Computed values

r²SCAN predicts that trigonal MnAs₂O₆ in P3̄1m, No. 162 has an enthalpy of formation of -1.53 eV per atom.
r²SCAN predicts that monoclinic silver carbonate has an enthalpy of formation of -0.85 eV per atom. Measurements on it find a formation enthalpy of -120.9 kcal/mol (298 K).
r²SCAN predicts that rhombohedral Ca₂Pt₃O₈ in R3̄m, No. 166 has an enthalpy of formation of -1.55 eV per atom.
r²SCAN gives cubic molybdenum in Im3̄m, No. 229 an enthalpy of formation of 0.00 eV per atom.